amorphous In-Ga oxide (In:Ga = 1:2), O atom (bonded to 1 In and 2 Ga; 3.17 Å from the defect) at interstitial H (charge -1; as H on metal; nearest metals Ga at 1.6 Å, In at 1.9 Å, Ga at 2.9 Å, Ga at 3.3 Å and In at 3.6 Å) by LAK on r²SCAN geometries (remark: such values missed their lab check; a learned potential made the glass; usually not the lowest form at this charge; the sign means little, as η is near 1) → ¹⁷O quadrupolar coupling constant C_Q -3.60 MHz
gas-phase metathesis HfF$_4$ + Al(N(CH$_3$)$_2$)3 → Hf(N(CH$_3$)$_2$)F$_3$ + Al(N(CH$_3$)$_2$)2F by PW6B95-D3(BJ)//ωB97X-D3(BJ) (remark: not checked against measurements) → ΔH$_r$(T = 298 K) -2.7 kJ/mol
amorphous indium gallium oxide with an atomic In:Ga ratio of 2:1, Ga atom (bonded to 5 O; 2.84 Å from the defect) at an O vacancy holding one H (charge +1; as H on metal; the missing O was bonded to 2 In and 2 Ga; nearest metals In at 1.9 Å, Ga at 2.0 Å, In at 2.1 Å, Ga at 2.9 Å and Ga at 3.6 Å) by DFT-r2SCAN (remark: not checked against measurements; a learned potential made the glass; includes a lasting rearrangement of the glass; without the cell's charged background, about 0.2 eV higher per unit of positive charge; with the core hole its sign may differ) → initial-state Ga 1s core-level binding energy shift relative to the Ga average in the defect-free film 0.06 eV, Ga 1s binding energy shift in the initial-state approximation, relative to the same atom without the defect -0.03 eV
α-cristobalite SiO$_2$(101) with 4.9 Q3 silanols (single Si-OH) per nm², reaction O-SiH2(NHtBu)* + OH → O-SiH2(OH)* + NHtBu (ligand's substitution by a radical; following O-H* + SiH2(NHtBu)2 → O-SiH2(NHtBu)* + tBuNH2; the grafted Si is bonded to one O of the surface), 1.63 nm² cell by ωB97M-V//r²SCAN+rVV10 with a CCSD(T) cluster correction (remark: not checked against measurements) → overall reaction energy, from separated reactants to separated products -0.68 eV, energy change from separated reactants to products still adsorbed on the surface -1.53 eV, energy required to desorb the gaseous product 0.85 eV
Si(111):H (1 H on each outermost Si), one impact of a neutral 25 eV Ar atom, incident along the normal, aimed at a point 0.1 Å from the highest Si atom, on a line that passes 0.10 Å from H 1.5 Å above the top and 0.10 Å from Si at the top, slab at 0 K by r²SCAN molecular dynamics (remark: not checked against measurements; one trajectory, not a mean) → final translational energy E$_f$ of scattered Ar 2.50 eV, kinetic energy of reflected argon normalised to its impact energy (E/E$_0$) 10.0 %, kinetic energy of the H ejected from the front 4.89 eV, exit angle of the H ejected from the front (from the normal) 45 degrees, outgoing angle of the reflected argon atom with respect to the surface normal 2 °, change in flight direction of the Ar projectile on reflection 178 °
bilayer of GaSe-type GaInSe2 (Se-Ga-In-Se from the bottom) in AbbA BccB stacking, sites lettered from the bottom, anions in capitals by HSE06 on r²SCAN+rVV10 geometries (remark: not checked against measurements) → valence band maximum with respect to the top-side vacuum level, at 0.18 of the Γ→K distance -6.317 eV, share of the VBM partial charge density in layer 1 from the bottom 34 %, share of the VBM partial charge density in layer 2 from the bottom 66 %, conduction band minimum at Γ relative to the top vacuum level -4.464 eV, fraction of the CBM probability density in layer 1 from the bottom 72 %, fraction of the CBM probability density in layer 2 from the bottom 28 %
amorphous Al2O3 on β-Ga2O3(-201), O vacancy (charge 0; 2.6 Å into the amorphous Al2O3 from the interface; nearest its centre are Al at 1.5 Å, Al at 1.8 Å and Al at 1.9 Å) in a stack by PBEsol on HSE06 geometries (remark: atoms' shifts narrowly missed their lab check; one small model of the interface; the glass has partly ordered) → defect-induced chemical shift of the oxygen 1s binding energy (initial state, one atom, higher-valued of 2 environments at 3.3 Å from the defect centre) 0.10 eV, initial-state Al 2p XPS shift produced by the defect at a single atomic site 3.3 Å from its center -0.07 eV, defect-induced ΔE$_B$(Al 2p) (initial state, one atom 3.5 Å from the defect center, lower of 2 distinct values there) 0.04 eV, defect-induced chemical shift of the aluminum 2p binding energy (initial state, one atom, higher-valued of 2 environments at 3.5 Å from the defect centre) 0.14 eV
beta-Ga$_2$O$_3$, complex formed by a calcium atom occupying a gallium lattice site and a gallium vacancy (CaGa–VGa), in its lowest form at each charge by DFT-r2SCAN (remark: not checked against measurements) → relaxation volume in charge state -1 with the Fermi level at the valence band maximum 10.8 Å3, V$_{rel}$ (q = -1, E$_F$ = CBM) 3.6 Å3
Si on Hf's site near the interface of amorphous HfO2 on amorphous SiO2, 0.3 Å into the amorphous HfO2 from interface 2, at a site bonded to 7 O by DFT-HSE06 (remark: one site in one model) → total spin magnetisation in charge state 0 0.00 Bohr magnetons, shortest bond length of the Si atom, to O, charge state 0 1.586 Å, intrinsic atomic orbital charge, Si atom, q = 0 1.76 e
HfS$_2$ (P$\bar{3}$m1), 1T polytype, in shear on (0001) along [2-1-10], other stresses relaxed by rev-vdW-DF2 (remark: the same calculation in r2SCAN+rVV10 missed its lab check; the indices depend on the axes' setting, which may be turned 180° about c from the usual one) → theoretical shear strength at the first true-stress peak 0.55 GPa
H_ad on the Al-terminated Al$_3$Ti(110) slab already carrying 10.7 C adatoms per nm², 1.4 nm² cell by rev-vdW-DF2 (remark: the surface itself rearranges; the layer rearranges into a lower form than its reference; the layer has a lower arrangement that the search missed; may include a further rebuilding of the surface) → ΔΦ$_{ads}$ -0.09 eV, highest-frequency harmonic mode of the adsorbate 1220 cm⁻¹
rutile TiO2 with 1 Ga for Ti and 1 interstitial Li in 16 formula units, lowest arrangement found, stress-free, space group Cm, the ideal rutile cell's axes a ≤ b by r²SCAN+rVV10 (remark: this method missed its lab check; the rutile cell can't hold a distortion that may lower it; undoped rutile TiO2 comes out much too soft) → soft-mode frequency along the a axis 103 cm⁻¹, soft-mode wavenumber along b 79 cm⁻¹, soft phonon frequency for polarization along c 96 cm⁻¹, soft-mode share of the a-axis lattice permittivity 0.12, relative contribution of the soft mode to the lattice dielectric constant along b 0.15, ratio of the soft-mode dielectric strength to the ionic permittivity along c 0.20